{"formula": "ordered MoS₀.₅Se₁.₅", "case": "atomically thin sheet, uniaxial strain of +3.2% parallel to the shortest primitive vector", "xc": "LDA", "remark": "doubtful", "IP [eV]": 5.42}
{"formula": "NaSbSeTe", "case": "atomically thin sheet, uniaxially strained by +2.4% along a shortest lattice vector, transverse dimensions unchanged", "xc": "r2SCAN+D3(BJ)", "IP [eV]": 4.93}